magnesium tantalate (MgTa$_{2}$O$_{6}$) (space group P4$_{2}$/mnm), pressure: 16 GPa; revPBE; effective mass of electrons 1.34 mₑ